Calculated properties

| compound | symmetry | case | method | remark | result |
|---|---|---|---|---|---|
| orthorhombic Ta5NbMo6 | Immm | -4.5% (100) biaxial strain | MACE-MPA-0 (machine-learned potential) | - | E_strained − E_unstrained 84.97 meV/atom; avg. in-plane stress (+ = tension) -20.25 GPa |
| tetragonal Sr2ScTaO6 | P4/mmm | +1.5% uniaxial strain parallel to [001] | DFT-r2SCAN | - | E_strained − E_unstrained 2.322 meV/atom; longitudinal stress in uniaxial tension (+) or compression (−) 3.926 GPa |
| tetragonal Ni6CoSi7 | P4/mmm | -1.5% (100) biaxial strain | DFT-PBEsol | doubtful | E_strained − E_unstrained 1.365 meV/atom |
| tetragonal LaMnSiN | P4/nmm | -1.2% uniaxial strain parallel to [001] | DFT (LDA) | - | E_strained − E_unstrained 1.707 meV/atom; longitudinal stress in uniaxial tension (+) or compression (−) -3.070 GPa |
| rhombohedral Ti4IrNi3 | R-3m | -0.8% (0001) biaxial strain | PET-OMat-S (machine-learned potential) | - | E_strained − E_unstrained 1.357 meV/atom; avg. in-plane stress (+ = tension) -1.956 GPa |
| tetragonal FeCo8 | I4/mmm | +1% uniaxial strain parallel to [100] | PET-OMat-S (machine-learned potential) | - | E_strained − E_unstrained 0.746 meV/atom; longitudinal stress in uniaxial tension (+) or compression (−) 2.134 GPa |
| trigonal AlB5N6 | P3m1 | -1.2% (10-10) biaxial strain | DFT-r2SCAN | - | E_strained − E_unstrained 5.796 meV/atom; avg. in-plane stress (+ = tension) -11.36 GPa |
| trigonal NbCr3Al2C2 | P3m1 | biaxially strained by -3% in the (0001) plane, cell otherwise fixed | PET-MAD-S 1.6 (machine-learned potential) | - | E_strained − E_unstrained 27.69 meV/atom; avg. in-plane stress (+ = tension) -13.32 GPa |
| Y7In2Se3 | C2/m | +3% biaxial strain in the (001) plane, other dimensions held | PET-OMAD-S (machine-learned potential) | - | E_strained − E_unstrained 17.78 meV/atom; avg. in-plane stress (+ = tension) 3.368 GPa |
| GdMnSi | P4/nmm | +0.5% biaxial strain in the (100) plane | PET-OMat-S (machine-learned potential) | - | E_strained − E_unstrained 0.352 meV/atom; avg. in-plane stress (+ = tension) 0.581 GPa |
| monoclinic RhSb2 | P2_1/c | +2.4% strain along [100], no Poisson relaxation | DFT-r2SCAN | - | E_strained − E_unstrained 7.477 meV/atom; longitudinal stress in uniaxial tension (+) or compression (−) 4.499 GPa |
| rhombohedral BaLi4Sb2 | R-3m | shear strain of +4.5% between the [0001] and [11-20] directions | PBEsol+D3(BJ) | - | E_strained − E_unstrained 2.630 meV/atom; shear component of the stress tensor 0.896 GPa |
| rhombohedral Sr2CuO2I | R-3m | -2.4% (0001) biaxial strain | DFT-PBEsol | - | E_strained − E_unstrained 9.236 meV/atom; avg. in-plane stress (+ = tension) -2.572 GPa |
| NiPt | Amm2 | +0.5% uniaxial strain along [001] | MEAM (force field) | - | E_strained − E_unstrained 0.222 meV/atom; longitudinal stress in uniaxial tension (+) or compression (−) 1.083 GPa |
| CrPt4Ni3 | I4/mmm | -2.4% uniaxial strain along [001] | PET-OMat-S (machine-learned potential) | - | E_strained − E_unstrained 3.691 meV/atom; longitudinal stress in uniaxial tension (+) or compression (−) -3.526 GPa |
| Bi2Si2O7 | C2/m | +1% biaxial strain in the (001) plane | MACE-MPA-0 (machine-learned potential) | - | E_strained − E_unstrained 1.394 meV/atom; avg. in-plane stress (+ = tension) 1.565 GPa |
| orthorhombic TiAu4 | Pnma | -0.75% (001) biaxial strain | MACE-MPA-0 (machine-learned potential) | - | E_strained − E_unstrained 1.266 meV/atom; avg. in-plane stress (+ = tension) -1.544 GPa |
| NaLa2TaO6 | P21/c | -1% biaxial strain in the (001) plane | PET-OMAD-S (machine-learned potential) | - | E_strained − E_unstrained 1.505 meV/atom; avg. in-plane stress (+ = tension) -1.770 GPa |
| Chevrel-phase Mo3S4 | - | shear strain of +4.5% between the [11-20] and [0001] directions | DFT-PBEsol | - | E_strained − E_unstrained 4.691 meV/atom; shear component of the stress tensor 1.845 GPa |
| orthorhombic Ba3ZrTi2O9 | Amm2 | biaxially strained by +1% in the (001) plane, cell otherwise fixed | DFT-PBEsol | - | E_strained − E_unstrained 2.853 meV/atom; avg. in-plane stress (+ = tension) 3.760 GPa |
| monoclinic Hf2Nb2B3 | C2/m | biaxially strained by +2% in the (001) plane, cell otherwise fixed | PET-OMAD-S (machine-learned potential) | - | E_strained − E_unstrained 12.82 meV/atom; avg. in-plane stress (+ = tension) 7.084 GPa |
| rhombohedral MgHg3S4 | R3m | -1% uniaxial strain parallel to [1-100] | TM | - | E_strained − E_unstrained 0.248 meV/atom; longitudinal stress in uniaxial tension (+) or compression (−) -0.309 GPa |
| In3Al4AsBi6 | R3m | +1.6% uniaxial strain along [0001], other dimensions held | DFT-PBEsol | - | E_strained − E_unstrained 1.985 meV/atom; longitudinal stress in uniaxial tension (+) or compression (−) 1.212 GPa |
| tetragonal Li2BaSiO4 | I-42m | biaxially strained by +2% in the (100) plane, cell otherwise fixed | rigid-ion Morse (force field) | - | E_strained − E_unstrained 4.982 meV/atom; avg. in-plane stress (+ = tension) 3.012 GPa |
| MgHg3Se4 | Pc | +1% uniaxial strain along [001] | PET-OMAD-S (machine-learned potential) | - | E_strained − E_unstrained 0.330 meV/atom; longitudinal stress in uniaxial tension (+) or compression (−) 0.382 GPa |
| HfTiAu8Zn6 | Cmmm | -1.2% uniaxial strain along [100] | MACE-MPA-0 (machine-learned potential) | - | E_strained − E_unstrained 0.184 meV/atom; longitudinal stress in uniaxial tension (+) or compression (−) -0.282 GPa |
| Zr2TiCo3Cu6 | Fmmm | +1.6% biaxial strain in the (001) plane | PET-OMat-S (machine-learned potential) | - | E_strained − E_unstrained 4.555 meV/atom; avg. in-plane stress (+ = tension) 3.446 GPa |
| monoclinic Ag2HgSiSe2Te2 | Pm | -2.4% uniaxial strain parallel to [001] | DFT-PBEsol | - | E_strained − E_unstrained 1.997 meV/atom; longitudinal stress in uniaxial tension (+) or compression (−) -0.912 GPa |
| monoclinic RhCo6 | C2/m | +1.5% (001) biaxial strain | DFT-r2SCAN | doubtful | E_strained − E_unstrained 5.964 meV/atom |
| trigonal HgCdSeTe | P3m1 | -1.2% uniaxial strain parallel to [1-100] | DFT-PBEsol | - | E_strained − E_unstrained 0.492 meV/atom; longitudinal stress in uniaxial tension (+) or compression (−) -0.418 GPa |
| Pt3AuPd2Cu6 | I4mm | +3% biaxial strain in the (100) plane, other dimensions held | DFT-PBEsol | - | E_strained − E_unstrained 28.25 meV/atom; avg. in-plane stress (+ = tension) 10.72 GPa |
| triclinic Cu2HgSiS2TeSe | P1 | biaxially strained by -4.5% in the (001) plane, cell otherwise fixed | DFT-PBEsol | - | E_strained − E_unstrained 47.62 meV/atom; avg. in-plane stress (+ = tension) -8.419 GPa |